With r2SCAN on HSE06 geometries, we obtain for a defect pair of a beryllium-on-boron substitution and a beryllium-on-boron substitution (Be$_\text{B}$–Be$_\text{B}$) in h-BN [P6$_3$/mmc, #194] (at the measured lattice, charge +1, spin 3/2, about C1 symmetry, nucleus: Be with 4 N at 1.62 to 1.95 Å, part of the defect, 1.62 Å from the atom with the most spin) an A$_{iso}$(⁹Be) of 4.15 MHz, an axial hyperfine constant (A∥ − a$_{iso}$)/2 of the ⁹Be nucleus of 0.26 MHz, an e²qQ/h (⁹Be) of 0.83 MHz and a N↑ − N↓ in the atom's Voronoi cell of -0.001 electrons.
With PBEsol on HSE06 geometries, we obtain for a defect pair of lithium at an interstitial site and a beryllium-on-gallium substitution (Li$_\text{i}$–Be$_\text{Ga}$) in beta-Ga$_2$O$_3$ (charge +1, spin 1/2, on the Ga site with 4 O at a mean 1.84 Å, about Cs symmetry, nucleus: Be with 3 O at 1.56 to 1.58 Å and 1 Li at 2.34 Å, part of the defect, 2.74 Å from the atom with the most spin) an A$_{iso}$(⁹Be) of 0.93 MHz, an axial hyperfine constant (A∥ − a$_{iso}$)/2 of the ⁹Be nucleus of -0.19 MHz, an e²qQ/h (⁹Be) of 1.93 MHz and a N↑ − N↓ in the atom's Voronoi cell of -0.003 electrons.
With DD-PBE0 on HSE06 geometries, we obtain for Li on Ga's site next to interstitial Be in wurtzite GaN [P63mc] (charge +1, spin 1/2, about Cs symmetry, nucleus: Be with 3 N at 1.62 to 1.75 Å and 1 Li at 1.93 Å, part of the defect, 3.0 Å from the atom with the most spin) an A$_{iso}$(⁹Be) of 0.22 MHz, an axial hyperfine constant (A∥ − a$_{iso}$)/2 of the ⁹Be nucleus of -0.29 MHz, an e²qQ/h (⁹Be) of 2.16 MHz and a N↑ − N↓ in the atom's Voronoi cell of -0.003 electrons.